DFT results

r²SCAN gives Si self-diffusion along the Σ9 (114)[1-10] symmetric tilt grain boundary in diamond-cubic Si (Q = 0) (remark: not checked against measurements) a migration activation energy of Si monovacancies along [1-10] of 1.27 eV, a migration activation energy of Si monovacancies along [22-1] of 1.80 eV, an E_m(Si_i) along [1-10], self-interstitial of 0.41 eV and an E_m(Si_i) along [22-1], self-interstitial of 1.03 eV.